First-principles data

When orthorhombic Cd3NiO4 (Pmmm) is calculated with HSE12s, the effective mass of electrons is 0.22 m_e.
When cubic Hg3BeS4 (P-43m) is calculated with SOGGA, the effective mass of electrons is 0.09 m_e.
We ran r2SCAN meta-GGA on orthorhombic Cu2Rb2OSe (Amm2) and found that its effective mass of electrons is 0.47 m_e.
When monoclinic Zn2CdSSe2 (Cm) is calculated with rev-vdW-DF2, the effective mass of electrons is 0.09 m_e.
We ran GGA-PBEsol on tetragonal In2TeS4 (I4/m) and found that its effective mass of electrons is 0.28 m_e.
When trigonal Pb3SSeTe (P3m1) is calculated with r2SCAN meta-GGA, the effective mass of electrons is 0.39 m_e.
When cubic BiAgRb2Cl6 (Fm-3m) (on the lattice of Cs2AgBiCl6) is calculated with DFT-LDA, the effective mass of electrons is 0.35 m_e.
We ran GGA-PBEsol on monoclinic Tl2CaI4 (C2/m) and found that its effective mass of electrons is 0.45 m_e.
We ran OFR2 on tetragonal VCuAu2Te4 (P-42m) and found that its effective mass of electrons is 1.58 m_e.
When monoclinic TaScO4 (C2/m) is calculated with r2SCAN+D3(BJ)-ATM, the effective mass of electrons is 0.94 m_e.
We ran LDA (VWN) on orthorhombic Li2CsSb (Pmmn) and found that its effective mass of electrons is 0.21 m_e.
When tetragonal TaHf2YO8 (I-4m2) is calculated with r2SCAN+D3(BJ) (remark: doubtful), the effective mass of electrons is 1.39 m_e.
When rhombohedral AlGaB3N5 (R3m) is calculated with r2SCAN+D4, the effective mass of electrons is 0.44 m_e.
When tetragonal BeCa3N2O (P4/mmm) is calculated with r2SCAN meta-GGA, the effective mass of electrons is 0.38 m_e.
We ran TASK on PbB2ZrO6 (R-3) (remark: doubtful) and found that its effective mass of electrons is 1.62 m_e.
When monoclinic Cd2CaNa2Te4 (C2/m) is calculated with PBEsol+D3, the effective mass of electrons is 0.17 m_e.